[optB88-vdW//rev-vdW-DF2] the reaction SiHI* → SiH* + I* on Si-terminated NbSi2(10-12) (remark: not checked against measurements): ΔE of reaction with adsorbates at infinite separation = -0.70 eV
[optB88-vdW//rev-vdW-DF2] the reaction CHOH* → HCO* + H* on Si-terminated hexagonal MoSi2(10-11) (remark: not checked against measurements): ΔE of reaction with adsorbates at infinite separation = -0.90 eV
[r²SCAN+rVV10] a-HfO₂ with a surface OH coverage of 6.7 per nm², reaction [C6H5S]* + Hf(NMe2)4 → NMe2* + [C6H5S]Hf(NMe2)3 (Hf(NMe2)4 = tetrakis(dimethylamido)hafnium) at a full inhibitor layer of benzenethiol (bound by PhSH + OH* → C6H5S* + H2O; 4.2 per nm²), less one molecule per cell,, 1.19 nm² cell (remark: not checked against measurements; one patch of a glass that a learned potential made; the separated products may be too high): ΔE, separated reactants → separated products = -0.08 eV
[rev-vdW-DF2//r²SCAN+rVV10] clean (10-10)-oriented β-Si₃N₄ surface, etch step *NH + HBr(g) → Br (on 1 Si) + *NH-H (HBr splitting its H-Br bond; once the site has reacted with 1 HBr), 1.32 nm² cell (remark: not checked against measurements; other bonds change too): ΔE_rxn from isolated reactants to product = -3.87 eV
[rev-vdW-DF2] Mo(NH₂)F₅* decomposition to Mo(NH)F₅* + H* over Mo/N-terminated β-Mo₂N(001) (remark: this method puts whole depositions too far uphill): ΔE of reaction with adsorbates at infinite separation = -0.06 eV
[r²SCAN+rVV10//rev-vdW-DF2] the reaction RuF2* → RuF* + F* on Ru(0001) (remark: this method puts whole depositions too far uphill): ΔE of reaction with adsorbates at infinite separation = -0.42 eV
[RPBE//rev-vdW-DF2] dissociation step *CH₃C(C)(CH₃)NH₂ → *CH₃C(C)CH₃ + *NH₂ on the (111) facet of Rh (remark: not checked against measurements): ΔE of reaction with adsorbates at infinite separation = -0.17 eV
[r²SCAN+rVV10] clean (110) facet of W, reaction Zr(NMe2)4 → C8H23N4Zr* + H* (by C-H scission; Zr(NMe2)4 = tetrakis(dimethylamido)zirconium) at a full inhibitor layer of aniline (bound by aniline → C6H6N* + ½ H2; 2.0 per nm²), less one molecule per cell,, 1.48 nm² cell (remark: not checked against measurements): reaction energy before product desorption, relative to the separated reactants = -3.98 eV